DFT results

Ga₂HfMg [#123] | SOGGA | theoretical energy band gap: 0.0 eV